1. rhombohedral NiSnF6 (R-3, rhombohedral), -1% uniaxial strain parallel to [0001]: r2SCAN (remark: without LO-TO splitting) highest optical phonon frequency at Γ 615 cm⁻¹
2. monoclinic Ag2Cu3Al2 (C2/m, monoclinic), under uniaxial strain of -3% in the [001] direction, other dimensions fixed: PET-MAD-S 1.6 (machine-learned potential) (remark: without LO-TO splitting) highest optical phonon frequency at Γ 305 cm⁻¹
3. tetragonal AlHfZn (I4mm, tetragonal): HSE06 (remark: without LO-TO splitting) highest optical phonon frequency at Γ 262 cm⁻¹
4. hexagonal K3P (P63/mmc, hexagonal): PBEsol (remark: without LO-TO splitting) highest optical phonon frequency at Γ 171 cm⁻¹
5. tetragonal Mg3Zr2Ru (P4/mmm, tetragonal): PET-OMat-S (machine-learned potential) (remark: without LO-TO splitting) highest optical phonon frequency at Γ 245 cm⁻¹
6. trigonal Se (P3121, trigonal), +1.5% uniaxial strain parallel to [1-100]: rVV10 (remark: doubtful: it relaxed to a cell whose proportions differ from the given one's by over 8%; without LO-TO splitting) highest optical phonon frequency at Γ 195 cm⁻¹ [observed: unstrained Se (trigonal, P3121): highest zone-centre phonon 237 cm⁻¹ (A1 mode, Raman scattering)]
7. tetragonal AlNbO4 (I-4m2, tetragonal): PBEsol (remark: without LO-TO splitting) highest optical phonon frequency at Γ 697 cm⁻¹
8. In4NSbPAs (Cm), +0.75% uniaxial strain along [010]: PBEsol (remark: without LO-TO splitting) highest optical phonon frequency at Γ 489 cm⁻¹
9. hexagonal Zn4Pd2GaAl (P-6m2, hexagonal): PBEsol (remark: without LO-TO splitting) highest optical phonon frequency at Γ 341 cm⁻¹
10. LaPtSi (I41md): PBEsol (remark: without LO-TO splitting) highest optical phonon frequency at Γ 339 cm⁻¹
11. tetragonal NaGaS2 (I-42d, tetragonal): PET-MAD-S 1.6 (machine-learned potential) (remark: without LO-TO splitting) highest optical phonon frequency at Γ 371 cm⁻¹
12. trigonal Hf2Ta3N4 (P-3m1, trigonal): SevenNet-0 (machine-learned potential) (remark: without LO-TO splitting) highest optical phonon frequency at Γ 461 cm⁻¹